Q: What does GGA-PBEsol give for Y2PBrCl2 (space group Pmmm)?
A: The energy of mixing from Y2PCl3 and Y2PBr3 in the P4/mmm structure is 1.257 meV/atom.